DFT results

Task: estimate the MVS result for Mg4Ag5Sn (P4/mmm).
Answer: DOS near EF (about ±0.2 eV) 0.273 states/eV per atom

Task: estimate the HSE06 result for LuO2 (C2/m).
Answer: average electron effective mass 1.17 mₑ

Q: What does LDA give for Si substituting for P (site 5 of 5) in In4Al2P5Sb (P1) (1 in 10) (remark: doubtful)?
A: The net magnetic moment of the simulation cell (spin only) is 0.061 Bohr magnetons and the highest spin moment of any atom is 0.008 Bohr magnetons.

Q: What does r2SCAN give for the (100) surface of Cs2Rb2OAt2 (I4/mmm) (5.7 Å film)?
A: The ionization potential is 3.08 eV.

Q: What does r²SCAN+SOC give for the (110) surface of L10 CoNi (P4/mmm) (8.6 Å film) (remark: doubtful: it includes the strain energy of another functional's geometry)?
A: The γ_surf is 2.48 J m-2.

Task: estimate the PBEsol+SOC result for UAs2 (P4/nmm).
Answer: DOS near EF (about ±0.2 eV) 1.761 states/eV per atom, highest spin moment of any atom 0.995 Bohr magnetons and largest orbital moment magnitude on any atom 1.480 Bohr magnetons
In the lab, it shows an ordered moment of 1.6 μB (tetragonal, for U, neutron diffraction).

Task: estimate the r2SCAN result for Bi4S3OTe2 (C222).
Answer: DOS near EF (about ±0.4 eV) 0.375 states/eV per atom

Q: What does PBEsol give for a neutral Al vacancy (14-fold site) in IrCuAl2 (Cmme) (32-atom cell, from the pure elements)?
A: The formation enthalpy is 2.90 eV.